Q: What does r2SCAN-D4//ωB97X-D3(BJ) give for the metathesis reaction RhCl3 + In(CH3)3 → Rh(CH3)Cl2 + In(CH3)2Cl in the gas phase (remark: not checked against measurements; a ground state's spin is unsure)?
A: The reaction enthalpy at 298 K is -165.6 kJ/mol.

Task: estimate the r2SCAN with a full core hole result for an O atom (of a hydroxyl; neighbours Zn at 1.95 Å (which has 5 O), In at 2.10 Å (6 O); H at 0.983 Å; 0.98 Å from the defect) at interstitial H (charge +1; as a hydroxyl; nearest metals Zn at 2.3 Å, In at 2.6 Å, Ga at 2.8 Å, Zn at 2.9 Å and Ga at 2.9 Å) in amorphous 1:3:2 indium-gallium-zinc oxide (remark: such values missed their lab check; a learned potential made the glass; includes a lasting rearrangement of the glass).
Answer: shift of the onset of the O K-edge absorption (relative to the same atom without the defect) 1.88 eV and shift of the centroid of the O K-edge absorption (relative to the same atom without the defect) 0.66 eV

Task: estimate the transition-state theory on RPBE//r2SCAN+rVV10 result for the etch step (*Si)3Si• + PF5(g) → (*Si)3SiF + PF4(g) (the dangling bond taking F from PF5) on Si(111) whose top-layer Si atoms each carry one F (cell area 1.15 nm²) (remark: r2SCAN+rVV10 missed its lab check on barriers; a structure isn't fully relaxed; semilocal DFT tends to lower or remove radicals' barriers).
Answer: log10 of the rate of crossing the barrier in s⁻¹ (from the gas at 1 Torr, per free site, 25 °C) -21.4, log10 of the rate of crossing the barrier in s⁻¹ (from the gas at 1 Torr, per free site, 250 °C) -11.6 and log10 of the rate of crossing the barrier in s⁻¹ (from the gas at 1 Torr, per free site, 600 °C) -6.1

Task: estimate the r2SCAN+rVV10 result for Pca2₁ Hf0.5Zr0.5O2 with 6.25% Ca on cation sites, compensated by vacancies on 3.12% of O sites ((111)-oriented film at +2% epitaxial strain, biaxial, one Hf15Zr15Ca2O62 special quasirandom structure, uniform switching in which polar layers become spacers and vice versa) (remark: not checked against measurements).
Answer: switching barrier 35.4 meV per formula unit, energy of the reversed state relative to the start, with the dopants left in place 28.9 meV per formula unit, spontaneous polarization (half the charge switched along c) 38.1 μC/cm² and spontaneous polarization (normal to the film) 21.5 μC/cm²